First-principles data

## GaAlAs2:O (P-4m2, [O] = 3.4×10²⁰ cm⁻³, 1.56% of As sites), ordered alloy, periodic array of neutral dopants, at the undoped r2SCAN lattice, site symmetry mm2, no spin-orbit coupling
r²SCAN results
remark: not checked against measurements; another form is close in energy, and other methods may prefer it
oxygen character of the conduction band edge: 0.2 %
difference in conduction band edge energy between spin channels (minority minus majority): 0.034 eV